gas-phase ligand exchange between RuCl₄ and Al(C₂H₅)₃ to form Ru(C₂H₅)Cl₃ and Al(C₂H₅)₂Cl | transition-state theory with Eckart tunneling on ωB97M-V//ωB97X-D3(BJ) (ωB97X-V for some structures) (remark: not checked against measurements; a ground state's spin is unsure; part of the path wasn't followed, so the barrier may be higher; overstated, as the saddle lies below the reactants) | base-10 logarithm of the limiting high-pressure rate constant k_∞ in cm³ molecule⁻¹ s⁻¹ at 100 °C: -10.8 | base-10 logarithm of the limiting high-pressure rate constant k_∞ in cm³ molecule⁻¹ s⁻¹ at 200 °C: -11.7 | base-10 logarithm of the limiting high-pressure rate constant k_∞ in cm³ molecule⁻¹ s⁻¹ at 300 °C: -12.3 | base-10 logarithm of the limiting high-pressure rate constant k_∞ in cm³ molecule⁻¹ s⁻¹ at 400 °C: -12.7
the gas-phase reaction Si(OCH3)3(CH2CH2CH3) + cyclo[NHSiH2NHSiH2] → Si(OCH3)2(CH2CH2CH3)(NHSiH2NHSiH2OCH3), second reactant: a molecular model of a silazane ring of two Si; surface modeled: silicon nitride | transition-state theory with Eckart tunneling on r²SCAN-D4//ωB97X-D3(BJ) (remark: not checked against measurements; a structure keeps a stray imaginary mode; a lower saddle may exist) | base-10 logarithm of the limiting high-pressure rate constant k_∞ in cm³ molecule⁻¹ s⁻¹ at 100 °C: -20.7 | base-10 logarithm of the limiting high-pressure rate constant k_∞ in cm³ molecule⁻¹ s⁻¹ at 200 °C: -20.0 | base-10 logarithm of the limiting high-pressure rate constant k_∞ in cm³ molecule⁻¹ s⁻¹ at 300 °C: -19.5 | base-10 logarithm of the limiting high-pressure rate constant k_∞ in cm³ molecule⁻¹ s⁻¹ at 400 °C: -19.1
gas-phase reaction between RhCl(CO)₂ and GeH₃ yielding Rh(CO)₂ and GeH₃Cl by abstraction | transition-state theory with Eckart tunneling on r²SCAN-D4//ωB97X-D3(BJ) (remark: not checked against measurements; in ωB97M-V at 300 °C it's limited by collisions, so only an upper bound; overstated, as the saddle lies below the reactants) | base-10 logarithm of the limiting high-pressure rate constant k_∞ in cm³ molecule⁻¹ s⁻¹ at 100 °C: -9.8 | base-10 logarithm of the limiting high-pressure rate constant k_∞ in cm³ molecule⁻¹ s⁻¹ at 200 °C: -9.8 | base-10 logarithm of the limiting high-pressure rate constant k_∞ in cm³ molecule⁻¹ s⁻¹ at 300 °C: -9.8 | base-10 logarithm of the limiting high-pressure rate constant k_∞ in cm³ molecule⁻¹ s⁻¹ at 400 °C: -9.8
SiH₂I₂ + Si₂Cl₆ → SiH₂ISiCl₃ + SiCl₃I (silylation, gas phase) | transition-state theory with Eckart tunneling on PBE0-D3(BJ)//ωB97X-D3(BJ) (remark: not checked against measurements; a lower saddle may exist) | base-10 logarithm of the limiting high-pressure rate constant k_∞ in cm³ molecule⁻¹ s⁻¹ at 100 °C: -54.3 | base-10 logarithm of the limiting high-pressure rate constant k_∞ in cm³ molecule⁻¹ s⁻¹ at 200 °C: -46.1 | base-10 logarithm of the limiting high-pressure rate constant k_∞ in cm³ molecule⁻¹ s⁻¹ at 300 °C: -40.7 | base-10 logarithm of the limiting high-pressure rate constant k_∞ in cm³ molecule⁻¹ s⁻¹ at 400 °C: -36.9
gas-phase ligand exchange between MoH(O)₂I and SiH₄ to form MoH₂(O)₂ and SiH₃I | transition-state theory with Eckart tunneling on ωB97M-V//ωB97X-D3(BJ) (remark: not checked against measurements) | base-10 logarithm of the limiting high-pressure rate constant k_∞ in cm³ molecule⁻¹ s⁻¹ at 100 °C: -25.4 | base-10 logarithm of the limiting high-pressure rate constant k_∞ in cm³ molecule⁻¹ s⁻¹ at 200 °C: -22.8 | base-10 logarithm of the limiting high-pressure rate constant k_∞ in cm³ molecule⁻¹ s⁻¹ at 300 °C: -21.2 | base-10 logarithm of the limiting high-pressure rate constant k_∞ in cm³ molecule⁻¹ s⁻¹ at 400 °C: -19.9
gas-phase ligand exchange between TaBr₅ and BCl₃ to form TaBr₄Cl and BBrCl₂ | transition-state theory with Eckart tunneling on PBE0-D3(BJ)//ωB97X-D3(BJ) (remark: not checked against measurements) | base-10 logarithm of the limiting high-pressure rate constant k_∞ in cm³ molecule⁻¹ s⁻¹ at 100 °C: -16.3 | base-10 logarithm of the limiting high-pressure rate constant k_∞ in cm³ molecule⁻¹ s⁻¹ at 200 °C: -16.0 | base-10 logarithm of the limiting high-pressure rate constant k_∞ in cm³ molecule⁻¹ s⁻¹ at 300 °C: -15.8 | base-10 logarithm of the limiting high-pressure rate constant k_∞ in cm³ molecule⁻¹ s⁻¹ at 400 °C: -15.7
gas-phase protolysis Pt(CH3)3Cp + HBr → Pt(CH3)3Br + CpH | transition-state theory with Eckart tunneling on ωB97M-V//ωB97X-D3(BJ) (remark: this method missed its lab check on rates) | base-10 logarithm of the limiting high-pressure rate constant k_∞ in cm³ molecule⁻¹ s⁻¹ at 100 °C: -24.8 | base-10 logarithm of the limiting high-pressure rate constant k_∞ in cm³ molecule⁻¹ s⁻¹ at 200 °C: -22.5 | base-10 logarithm of the limiting high-pressure rate constant k_∞ in cm³ molecule⁻¹ s⁻¹ at 300 °C: -20.9 | base-10 logarithm of the limiting high-pressure rate constant k_∞ in cm³ molecule⁻¹ s⁻¹ at 400 °C: -19.7
BF(CH₃)₂ + HF → BF₂CH₃ + CH₄ (gas-phase protonolysis) | transition-state theory with Eckart tunneling on ωB97M-V//ωB97X-D3(BJ) (remark: this method missed its lab check on rates) | base-10 logarithm of the limiting high-pressure rate constant k_∞ in cm³ molecule⁻¹ s⁻¹ at 100 °C: -25.6 | base-10 logarithm of the limiting high-pressure rate constant k_∞ in cm³ molecule⁻¹ s⁻¹ at 200 °C: -23.0 | base-10 logarithm of the limiting high-pressure rate constant k_∞ in cm³ molecule⁻¹ s⁻¹ at 300 °C: -21.2 | base-10 logarithm of the limiting high-pressure rate constant k_∞ in cm³ molecule⁻¹ s⁻¹ at 400 °C: -19.9